We ran HSE06 at r²SCAN's lattice on a complex of a carbon-on-silicon antisite defect and titanium on the silicon site (C_Si–Ti_Si) in 4H-SiC (P63mc) (polytype 4H, defect charge -1, local symmetry C1) and found that its mean distance from C to 2 C neighbours (for the defect's C, 96-site cell, one k-point) is 1.620 Å.
When a complex of a substitutional magnesium atom and interstitial carbon (Mg_C–C_i) in C (Fd-3m) (-1 charge state, slightly distorted from Cs to C1 symmetry) is calculated with PBEsol at r²SCAN's lattice, the mean distance from C to 2 C neighbours (for the defect's C) is 1.533 Å.